First-principles data

Calculations on a Nb3Ga2(2 0 1) slab [P4/mbm] with DFT (r2SCAN) yield a vacuum work function of 4.47 eV.
With r2SCAN+rVV10, we obtain for La4Ni3Sn8 [Pmm2] a magnetic moment per atom of 0.00 μ_B/atom.
With DFT (r2SCAN), we obtain for a CaNiGa2(1 3 0) slab [Cmcm] (treated as non-magnetic) a surface formation energy of 1.05 J m⁻².
Calculations on a ThCu2(10-11) slab [P6/mmm] with RPBE yield a ΔE_O (RPBE) of -2.375 eV, a RPBE Ead(OOH) of 1.82 eV and a ΔE(*O) − ΔE(*OOH) (GGA-RPBE) of -4.19 eV.
With DFT (r2SCAN), we obtain for an interstitial Cl atom in TaMoC [C2/m] a partial atomic volume of a single added Cl atom of 14.3 Å^3 and a change in total magnetization of the cell upon insertion of one Cl atom of 0.00 Bohr magnetons.
Calculations on AgPtTeO6 [C2/c] with DFT (r2SCAN) yield a shear modulus of 41 GPa and a modulus of elasticity in tension of 110 GPa.
Calculations on ZrCoP [Pnma] with DFT (PBEsol) yield a volume of 13.5 A^3/atom.
With DFT (r2SCAN), we obtain for a Bi3AuO6(1 0 -1) slab [P2/m] an ionisation energy of 5.25 eV.
Calculations on Ir7Sn4B3 [P63/m] with DFT (r2SCAN) yield a magnetic moment per atom of 0.00 μ_B/atom.
Calculations on a CaHf2Ir3(0 0 1) slab [P4/mmm] with the study of adsorption in HSE06 (starting from r2SCAN's structures) yield an E_ads of CO (HSE06) of -1.127 eV.
With DFT (r2SCAN), we obtain for Mg2Ir3Si [R-3m] an E_form of -0.53 eV atom⁻¹.
Calculations on Ca2Fe2O7 [Fd-3m] with DFT (r2SCAN) yield a volume of 10.8 A^3/atom.
Calculations on TiGeO4 [Cmmm] (gap: HSE06) with the Bethe-Salpeter equation (on r2SCAN's bands) yield a lowest singlet exciton binding energy from the Bethe–Salpeter equation of 0.284 eV, an E(first non-dark singlet) − E(S1) of 218 meV and an energy of the lowest singlet exciton relative to the lowest triplet of 10.8 meV.
Calculations on the (001) surface of NdCoGaH [P4/nmm] with DFT (r2SCAN) yield a surface formation energy of 1.18 J m⁻².
With r2SCAN+rVV10, we obtain for a NaCl-type samarium monobismuthide(1 0 0) slab a surface formation energy of 0.69 J m⁻².
With r2SCAN+U+rVV10, we obtain for CuNiCr2O8 [P-1] a calculated band-gap energy of 0.93 eV.
Calculations on ScCo3Al2 [P-3m1] with DFT (r2SCAN) yield an E_form of -0.44 eV atom⁻¹.
Calculations on Li4CaMg8 [I4/mmm] with r2SCAN+rVV10 yield a shear modulus of 16 GPa and a modulus of elasticity in tension of 40 GPa.
Calculations on ScFeAl [Cmcm] with DFT (r2SCAN) yield a D_calc of 4.37 g/cc, an E_compound − E_competing phases of 0 meV per atom, a cohesive energy per atom of 4.47 eV atom⁻¹ and an electronic DOS g(EF) of 0.58 per eV per atom.
With DFT (r2SCAN), we obtain for UTi4N4 [I4/m] an E_form of -1.57 eV atom⁻¹.
With r2SCAN, against HSE06's band edges, we obtain for N on O's site in Sr3MoO6 [R-3] a donor ionization energy of 1.89 eV, a deepest-level depth for N of 1.89 eV and an acceptor charge transition level referenced to the VBM of 2.03 eV.
Calculations on K2Sc3Te6 [C2/m] with DFT (r2SCAN) yield a D_calc of 4.28 g/cc, an E_compound − E_competing phases of 23 meV per atom, a cohesive energy per atom of 3.87 eV atom⁻¹ and an electronic DOS g(EF) of 0.19 per eV per atom.
Calculations on fergusonite yttrium orthoniobate [C2/c] with r2SCAN+rVV10 yield a D_calc of 5.57 g/cc, an E_compound − E_competing phases of -116 meV per atom and a cohesive energy per atom of 7.25 eV atom⁻¹. Measurements on it find a density of 5.57 g/cm³ (β-fergusonite, calculated from cell).
Calculations on MnCo6Al5 [P-3m1] with DFT (r2SCAN) yield a shear modulus of 112 GPa and a modulus of elasticity in tension of 280 GPa.